compound, symmetry, case, method, remark, result
gaseous Ti(C5Me5)(OMe)2⁻, -, "singlet, anion of: dimethoxo(pentamethylcyclopentadienyl)titanium", ωB97M-V//ωB97X-D3(BJ), a ground state's spin is unsure; more diffuse functions might bind the anion more; the ion is at best metastable, electronic energy of the triplet relative to the singlet 0.09 eV
rutile TiO2 with 2 Ga for Ti and 1 Mo for Ti in 8 formula units, -, "lowest arrangement found, stress-free, space group Imm2, the ideal rutile cell's axes a ≤ b", PBEsol, the same calculation in PBEsol on the r2SCAN+rVV10 structure missed its lab check, optical permittivity along a 6.35; optical permittivity along b 6.35; optical permittivity along c 7.19
V_Ga–3H near the a-Al2O3/a-InGa3Zn2O8 interface, -, 2.2 Å from interface 1 on the amorphous InGa3Zn2O8 side, HSE06, one site in one model; includes a wider rearrangement of the stack; not checked against measurements, binding energy (positive if bound) relative to 3 separate atoms of interstitial H 5.5 Å into the amorphous InGa3Zn2O8 (Fermi level at the VBM of amorphous InGa3Zn2O8) -2.10 eV; binding energy (positive if bound) relative to 3 separate atoms of interstitial H 5.5 Å into the amorphous InGa3Zn2O8 (Fermi level at mid-gap of amorphous InGa3Zn2O8) 0.61 eV
alpha-alumina, -, "(O_{i} + O_{i}) complex, charge +1, spin 1/2, about C1 symmetry, nucleus: Al with 5 O at 1.77 to 2.11 Å, 2.48 Å from the atom with the most spin", HSE06, "the sign means little, as η is near 1", quadrupole coupling eQVzz/h of ²⁷Al -7.48 MHz; field-gradient asymmetry η 0.94
the gas-phase oxidative addition WCp2 + SiH2Cl2 → WH(SiHCl2)Cp2, -, -, transition-state theory with Eckart tunneling on PBE0-D3(BJ)//ωB97X-D3(BJ), "the same calculation in ωB97M-V missed its lab check on rates; part of the path wasn't followed, so the barrier may be higher; needs a change of spin, so may be far slower; overstated, as the saddle lies below the reactants; may be far slower at low pressure; strong spin-orbit coupling is left out", "log10 of the rate constant in cm³ molecule⁻¹ s⁻¹ (100 °C, triplet path, high-pressure limit) -13.9; log10 of the rate constant in cm³ molecule⁻¹ s⁻¹ (200 °C, triplet path, high-pressure limit) -14.2; log10 of the rate constant in cm³ molecule⁻¹ s⁻¹ (300 °C, triplet path, high-pressure limit) -14.4; log10 of the rate constant in cm³ molecule⁻¹ s⁻¹ (400 °C, triplet path, high-pressure limit) -14.5"
monoclinic hafnium oxide, P2_1/c, "Te_{O} defect, O sublattice position coordinated by 3 Hf atoms, mean separation 2.08 Å, total spin magnetization 1 μB (charge state +3), 0 μB (charge state +2), metastable state of the +3 defect", r2SCAN, it has rearranged away from the named sites; one charge is never the lowest (negative U); this method missed its lab check, transition level above valence band (+3/+2) 1.18 eV; transition level below conduction band (+3/+2) 3.41 eV
silicon (100)-(2×1) surface with one OH group and one hydrogen atom per dimer and the groups lined up on one side of the row, -, "band of the symmetric Mo-O stretch of O bonded to Mo (one mode per cell) at the reacting site after the step O-H* + MoO2Cl2 → O-MoO2Cl* + HCl, A_cell = 1.2 nm²", PBEsol, the product may have lower forms, mean length of the stretching bonds 1.691 Å
surface reaction IrF_ads → Ir_ads + F_ads on the Si termination of IrSi(011) (cell parameters b < a < c), -, -, r2SCAN+rVV10//rev-vdW-DF2, the same calculation in rev-vdW-DF2 missed its lab check; the saddle has no imaginary mode on a rigid slab; an earlier saddle may be higher, activation barrier from the adsorbed reactant 0.41 eV
dissociative ionization of gaseous CI by electron impact to form C⁺ + I + 2 e⁻, -, -, B2GP-PLYP-D3(BJ)//ωB97X-D3(BJ), not checked against measurements, thermochemical threshold energy at 0 K 13.91 eV
F migration at Ir(111) (toward the bulk), -, "the most weakly bound atom of an adsorbed layer of 5.2 F atoms/nm² (3 per cell), with the others left on the surface, from its most stable site on the surface to that 2.15 to 4.3 Å deep", rev-vdW-DF2, "not checked against measurements; metastable, as a structure with another adatom moved lies lower; rough, as the saddle is mainly a motion of other atoms; the saddle leads to a state with a displaced host atom; the saddle leads to a state with another adatom moved", rate prefactor (300 °C) 1.6e+12 s⁻¹
V_OH defect (one H inside an O vacancy) in a-In-Ga-Zn-O with In:Ga:Zn = 5:1:3, -, site-averaged value, DD-PBE0 + transition-state theory with r2SCAN prefactors, a learned potential made the glass; not checked against measurements; in r2SCAN it would probably ionise first at some sites, "log10 of the lowest-barrier hop's rate per second (charge +1, H moves among the metals, at 100 °C) -11.0; log10 of the lowest-barrier hop's rate per second (charge +1, H moves among the metals, at 250 °C) -4.0; log10 of the lowest-barrier hop's rate per second (charge +1, H moves among the metals, at 400 °C) -0.1"
"Ru(0001)-p(2×2)-O (θ = 1/4, hcp sites)", -, "Br atom (in Br2Si; bonded to Si) of reacted SiBr4 (split into Br2Si (on O and Ru) and 2 × Br (on Ru)), adsorbed at an areal density of 0.99/nm²", PBEsol ΔSCF on r2SCAN+rVV10 geometries, not checked against measurements; other products may be lower, "core-level Br 3d5/2 binding-energy shift (relative to Br bonded to Si in gaseous SiBr4, after adding the adsorbate-free surface's work function) -2.39 eV"
gas-phase DEA channel ZnCl2(OH2) + e⁻ → ZnCl2⁻ + H2O, -, -, CCSD(T)//ωB97X-D3(BJ), not checked against measurements, thermochemical threshold energy at 0 K -0.45 eV
near-interfacial O vacancy in the am-Al2O3/ZnO(11-20) heterostructure, -, "5.5 Å into the ZnO from interface 1, total charge +1, reaction: H in the O vacancy → the vacancy + H on a nearby anion", HSE06 + transition-state theory with a kT/h prefactor, one path at one site in one model; the products have a lower arrangement; not checked against measurements, log10 of the zero-point-corrected reverse rate per second (at 125 °C) 1.1; log10 of the zero-point-corrected reverse rate per second (at 400 °C) 6.2
gaseous SnCl(OH)3⁻, -, "doublet, anion of: chlorotrihydroxotin", ωB97X-D3(BJ), -, largest O-Sn-O angle 108 degrees
amorphous In-Ga mixed oxide with a molar In-to-Ga ratio of 1:2, -, "O atom (bonded to 2 In and 2 Ga; 3.49 Å from the defect) at interstitial H (charge -1; as a hydroxyl; nearest metals Ga at 2.5 Å, In at 2.6 Å, Ga at 2.7 Å, In at 2.7 Å and In at 3.5 Å)", LAK on r2SCAN geometries, "such values missed their lab check; a learned potential made the glass; metals trap two of the electrons, and in HSE06 such forms are almost never as stable as charge +1; includes a lasting rearrangement of the glass", quadrupole coupling C_Q of ¹⁷O -2.03 MHz
amorphous InGaZnO4 of low density (4.75 g/cm³), -, metal atom (of those within 4 Å) whose 1s level changes most at an O vacancy (charge +2), r2SCAN ΔSCF, "not checked against measurements; a learned potential made the glass; without the cell's charged background, about 0.2 eV higher per unit of positive charge; some sites aren't minima in HSE06; some sites include a lasting rearrangement of the glass", "core-level In 3d binding-energy shift (relative to its element's mean in the defect-free film, mean over 12 sites where that is In) 0.66 eV; core-level In 3d binding-energy shift (relative to its element's mean in the defect-free film, lowest of 12 sites where that is In) 0.04 eV; core-level In 3d binding-energy shift (relative to its element's mean in the defect-free film, highest of 12 sites where that is In) 1.08 eV; core-level In 3d binding-energy shift (relative to its element's mean in the defect-free film, mean over the 9 sites where it's bonded to 4 O) 0.64 eV; core-level In 3d binding-energy shift (relative to its element's mean in the defect-free film, mean over the 3 sites where it's bonded to 5 O) 0.70 eV"
amorphous SiO2 with 4.1 OH per nm², -, "etch step (*O)3SiF + CH3F(g) → (*O)2SiF2 + *OCH3 (CH3F breaking the Si-O back bond), at the Si that starts bonded to F at 1.58, O at 1.60, O at 1.61 and O at 1.63 Å, whose 1.63 Å bond breaks, 1.45 nm² cell", r2SCAN+rVV10, "one patch of a glass that a learned potential made; one site of one small amorphous model; the reference surface relaxed to a lower form; the surface is metastable, as it has a lower form; charges from the smooth valence density", total Bader charge of the atoms that came from the gas (at the transition state) -0.09 e; total Bader charge of the atoms that came from the gas (with the products adsorbed) -0.23 e
gas-phase reaction Ba(Me-amd)2 + H2O → Ba(OH)(Me-amd) + HMe-amd, -, "Me-amd: N,N'-dimethylacetamidinato", CCSD(T)//PBE0-D3(BJ), not checked against measurements; the saddle lies below the separated products; the reactants first form a complex; the barrier from the reactants' complex may be much higher, "activation enthalpy at 298 K (one step, from separated reactants) -68.6 kJ/mol"
tantalum (Ta), Im-3m, "N atoms dispersed at random in the lattice interstices, 6.0 defects per 100 lattice sites", LDA on PBEsol geometries, -, density of states at the Fermi level 1.0 states/(eV atom)
the reaction Mo(CO)* → Mo* + CO* on Mo(111), -, -, r2SCAN+rVV10//rev-vdW-DF2, the same calculation in rev-vdW-DF2 missed its lab check, activation barrier from the adsorbed reactant 0.20 eV
4H-silicon carbide, -, "(Mg_{Si} + V_{C}) complex, 4H polytype, charge +1, spin 1/2, on the hexagonal site of Si and the quasi-cubic site of C, about C1 symmetry, nucleus: C with 4 Si at 1.88 to 1.89 Å, 2.91 Å from the atom with the most spin, the 2nd highest in isotropic coupling's size of 3 such", HSE06, -, isotropic ¹³C hyperfine coupling a 12.3 MHz; axial ¹³C hyperfine coupling b (A∥ = a + 2b) 5.02 MHz; net spin on the atom (in its Voronoi cell) 0.045 electrons; net s spin on the atom (in its PAW sphere) 0.003 electrons; net p spin on the atom (in its PAW sphere) 0.027 electrons
amorphous In-Zn mixed oxide with a molar In-to-Zn ratio of 1:1, -, "Zn atom (bonded to 4 O and 1 H; to 4 O without the defect; 2.17 Å from the defect) at an O vacancy holding one H (charge +1; as H on metal; the missing O was bonded to 1 In and 3 Zn; nearest metals Zn at 1.9 Å, Zn at 2.0 Å, Zn at 2.2 Å, In at 2.4 Å and Zn at 3.0 Å)", r2SCAN, "not checked against measurements; a learned potential made the glass; without the cell's charged background, about 0.2 eV higher per unit of positive charge; with the core hole its sign may differ", initial-state Zn 1s binding-energy shift (relative to its element's mean in the defect-free film) 0.46 eV; initial-state Zn 1s binding-energy shift (relative to the same atom without the defect) 0.64 eV
gas-phase reaction AuF → Au + F, -, -, CCSD(T)//PBE0-D3(BJ), not checked against measurements, bond dissociation enthalpy at 298 K 288.8 kJ/mol